DFT results

r²SCAN gives the (0001) surface of Co3Ir (space group P63/mmc) a work function of 5.1 eV.